Computed values

Al- and Cl-doped o-ZrO2 (Pca2₁), Al on 6.25% of cation sites and Cl on 3.12% of anion sites, stress-free, single Zr30Al2O62Cl2 special quasirandom structure, collective polarization reversal through the Pbcm intermediate with oxygen crossing the cation planes by PBEsol (remark: not checked against measurements) → polarisation switching barrier 123.2 meV per formula unit, energy difference between the reversed and initial states at fixed dopant positions 0.3 meV per formula unit, ferroelectric polarization Ps along c, half of the total reversal 2P_s 73.0 μC/cm²
wurtzite GaN co-doped with Ca (8.33% of cation sites) and Si (8.33% of cation sites), ε = +2% (biaxial), (0001) film, Ga40Ca4Si4N48 SQS supercell, collective wurtzite-to-wurtzite inversion via the layered-hexagonal geometry by PBEsol (remark: not checked against measurements) → polarisation switching barrier 417.8 meV per formula unit, energy difference between the reversed and initial states at fixed dopant positions 1.5 meV per formula unit, ferroelectric polarization Ps along c, half of the total reversal 2P_s 124.6 μC/cm²
polar orthorhombic (Pca21) HfO2 with Y on 6.25% of the cation sites and compensating vacancies on 1.56% of the O sites, (111) thin film, in-plane biaxial strain +1%, one Hf30Y2O63 quasirandom supercell, homogeneous ferroelectric switching along the polar/spacer layer-exchange path by r2SCAN+rVV10 (remark: not checked against measurements; another path to the same state is lower) → polarisation switching barrier 88.0 meV per formula unit
Y,W-codoped polar orthorhombic HfO2 (Pca2₁) with 6.25% Y and 3.12% W on the cation sites, zero stress, single Hf29Y2WO64 SQS cell, homogeneous polarization switching with polar and spacer layers interchanged by PBEsol (remark: not checked against measurements; another path to the same state is lower) → polarisation switching barrier 79.6 meV per formula unit
polar orthorhombic ZrO2 (space group 29) with a cation-site Ce fraction of 12.5%, ε = 0% (biaxial), (001) film, Zr28Ce4O64 SQS supercell, uniform P reversal, oxygen moving across the cation planes via a Pbcm structure by PBEsol (remark: not checked against measurements) → polarisation switching barrier 137.9 meV per formula unit, energy difference between the reversed and initial states at fixed dopant positions -0.2 meV per formula unit, ferroelectric polarization Ps along c, half of the total reversal 2P_s 71.2 μC/cm²